Simulation summary

## C₈H₇BrO₂ (P2₁)
r2SCAN+rVV10 results
effective hole mass parallel to a: 1.2 m₀
m*_h,b: 36 m₀